DFT results

Crystal & Space group & System & Functional & Result \\
\hline
RbCO2F & P21/m & - & DFT (r2SCAN) & incompressibility 13 GPa \\
Sr3Sc4O9 & R3 & - & hybrid DFT (HSE06) & magnetic moment per atom 0.0 μB/atom \\
Sc$_2$Mn$_3$Cu$_9$Sb$_7$ & P$\bar{6}$, hexagonal & - & PBEsol+DMFT at 600 K with a fixed double counting, paramagnetic & DMFT bandgap E$_g$ in the PM phase 0.0 eV; max. local √⟨m_z²⟩ (DMFT) 3.84 Bohr magnetons; largest persistent on-site moment along one axis in the paramagnetic DMFT solution 3.75 Bohr magnetons \\
Cu$_2$V$_2$O$_7$ & P$\bar{1}$, triclinic & - & spin-polarised G0W0@HSE06 (with r²SCAN+U's spin-orbit coupling added) & conduction-band-edge exchange splitting ΔE$_{ex}$ (G₀W₀/HSE06 + SOC) 0.00 eV; SOC-corrected G₀W₀ bandgap (HSE06 starting point) 4.23 eV; onset of unoccupied d states measured from E$_C$ (G0W0+SOC, HSE06 starting point) 0.00 eV \\
MgMo3S4 & P-1 & - & TASK & calculated min. direct gap minus E$_g$ (TASK mGGA) 0.10 eV \\
DyNiGe & Pnma & - & DFT (r2SCAN) & incompressibility 114 GPa \\
Zn$_2$VO$_4$ & Imma, orthorhombic & - & PBEsol+DMFT at 600 K, paramagnetic & max. local √⟨m_z²⟩ (DMFT) 1.54 Bohr magnetons; largest persistent on-site moment along one axis in the paramagnetic DMFT solution 0.98 Bohr magnetons; paramagnetic bandgap E$_g$ calculated with DMFT 0.0 eV \\
Ti$_3$NbAl$_2$ (11$\bar{2}$1) & P$\bar{3}$m1, trigonal & - & DFT (r2SCAN) & surface energy 2.3 J/m² \\
Ta$_3$BC$_2$ & Cmcm, orthorhombic & - & DFT (r2SCAN) & formation energy per atom -0.8 eV per atom \\
In2GeTe4 & I-4 & - & hybrid DFT (HSE06) & calculated smallest direct gap 1.68 eV; calculated band gap in the presence of spin-orbit coupling 1.01 eV \\
LaV$_3$O$_9$ (100) & C222$_1$, orthorhombic & - & DFT (r2SCAN) & surface energy 0.4 J/m² \\
TiCoPt & Cmcm, orthorhombic & compare: mixture & PBEsol against the same mixture relaxed again & PBEsol energy relative to the mixture of competing phases -35 meV/atom \\
Ba(SH)$_2$ & P$\bar{3}$m1, trigonal & - & r²SCAN+rVV10 & formation energy per atom -1.1 eV per atom \\
BiZrO4 & P-1 & - & DFT (r2SCAN) & volume per atom 13 Å3/atom \\
NiB$_4$ & R$\bar{3}$m, rhombohedral & - & the RPA on the volume (on r²SCAN's orbitals) & RPA atomic volume 7.33 Å3/atom \\
Sr$_3$Ga$_2$O$_6$ & R$\bar{3}$, rhombohedral & - & r²SCAN0 & formation energy per atom -2.6 eV per atom \\
Mg$_2$SiSe$_4$ & Pnma, orthorhombic & - & hybrid DFT (HSE06) & calculated smallest direct gap 3.07 eV \\
BaNiGe & Pnma & - & DFT (r2SCAN) & theoretical density 5.90 g cm⁻³; formation energy ΔE$_{cp}$ relative to the most competing phases -40 meV/atom; cohesive energy (E$_{coh}$) 4.07 eV per atom; DOS at E$_F$ 0.65 per eV per atom \\
Fe3Al2Ge & P63/mmc & - & DFT (r2SCAN) & incompressibility 143 GPa \\
NaAlTe$_2$ & I4/mcm, tetragonal & - & hybrid DFT (HSE06) & calculated band gap 2.0 eV \\
chalcopyrite ZnSiAs$_2$ & I$\bar{4}$2d, tetragonal & - & hybrid DFT (HSE06) & volume per atom 22 Å3/atom \\
NiRh$_3$ (213) & I4/mmm, tetragonal & - & DFT (r2SCAN) & work function Φ 4.8 eV \\
Hf$_2$Co$_{17}$ & R$\bar{3}$m, rhombohedral & - & DFT (r2SCAN) & magnetization μ_0M (r2SCAN) 1.41 T; magnetic anisotropy field μ₀H_K calculated self-consistently with r²SCAN 0.9 T; upper bound on (BH)_max from self-consistent r2SCAN 398 kJ/m³; dimensionless magnetic hardness calculated self-consistently with r²SCAN 0.56 \\
pyrochlore Bi$_2$Zr$_2$O$_7$ & - & - & hybrid DFT (HSE06) & formation energy per atom -2.4 eV per atom \\